Calculated properties

Within r2SCAN+D4, the SrHOI(11-20) surface in #186 (film 10.5 angstroms in thickness) is found to have an electron affinity of 1.56 eV.
Within HSEsol, the SrRhBi(010) surface in #11 (film 6.8 angstroms in thickness) is found to have a density of states within about 0.2 eV of the Fermi level of 0.654 states/eV per atom.